IrNiMg (Imma) | r²SCAN | 3d orbital population per Ni atom (occupied states) 8.9 | Ni 3d-band center vs. E$_{F}$ (occupied states) -1.96 eV | 5d orbital population per Ir atom (occupied states) 8.3 | Ir 5d-band center vs. E$_{F}$ (occupied states) -3.21 eV
Au$_{14}$PdAs (Amm2) | r²SCAN | 4d orbital population per Pd atom (occupied states) 9.4 | Pd 4d-band center vs. E$_{F}$ (occupied states) -2.25 eV | 5d orbital population per Au atom (occupied states) 9.7 | Au 5d-band center vs. E$_{F}$ (occupied states) -4.26 eV | 4s orbital population per As atom (occupied states) 1.9 | As 4s-band center vs. E$_{F}$ (occupied states) -10.86 eV
TaCoTe$_{3}$ (P2$_{1}$/m) | r²SCAN+rVV10 | 3d orbital population per Co atom (occupied states) 7.8 | Co 3d-band center vs. E$_{F}$ (occupied states) -2.38 eV | 5d orbital population per Ta atom (occupied states) 4.0 | Ta 5d-band center vs. E$_{F}$ (occupied states) -2.76 eV | 5s orbital population per Te atom (occupied states) 1.8 | Te 5s-band center vs. E$_{F}$ (occupied states) -11.45 eV
PrPO4 (P21/c) | r²SCAN | 5d orbital population per Pr atom (occupied states) 1.1 | occupied Pr 5d band centre relative to the VBM -3.18 eV | 3p orbital population per P atom (occupied states) 1.0 | occupied P 3p band centre relative to the VBM -4.87 eV | 2p orbital population per O atom (occupied states) 5.0 | occupied O 2p band centre relative to the VBM -2.51 eV
monoclinic hafnium dioxide | r²SCAN | 5d orbital population per Hf atom (occupied states) 1.7 | occupied Hf 5d band centre relative to the VBM -3.42 eV | 2p orbital population per O atom (occupied states) 4.9 | occupied O 2p band centre relative to the VBM -2.42 eV
GaNaTe2 (I4/mcm, tetragonal) | r²SCAN+rVV10 | 4s orbital population per Ga atom (occupied states) 1.2 | occupied Ga 4s band centre relative to the VBM -6.64 eV | 4p orbital population per Ga atom (occupied states) 1.9 | 5s orbital population per Te atom (occupied states) 1.7 | occupied Te 5s band centre relative to the VBM -10.57 eV | 5p orbital population per Te atom (occupied states) 4.5
NpNaRbF$_{6}$ (P-31c) | r²SCAN+U | 2p orbital population per F atom (occupied states) 5.6 | occupied F 2p band centre relative to the VBM -3.56 eV
LaCoO3 (R-3c) | r²SCAN+U | 2p orbital population per O atom (occupied states) 4.9 | occupied O 2p band centre relative to the VBM -2.41 eV